Calculated properties

crystal & space group & theory & static dielectric constant \\
\hline
LiTaN2 & R-3m & r2SCAN & 334.1 \\
LiTaO2 & R3m & r2SCAN & 14.0 \\
Sr2NiZrO6 & R-3, #148 & r2SCAN & 25.6 \\
CuBe2GaS4 & I-4, #82 & r2SCAN & 8.4 \\
TiGeO4 & P2_1/c, #14 & r2SCAN & 130.2 \\
LiZnSb & F-43m & r2SCAN & 21.3 \\
lithium pertechnetate & Cmcm, #63 & r2SCAN & 7.4 \\
Ra2ZnTeO6 & Fm-3m & r2SCAN & 21.9 \\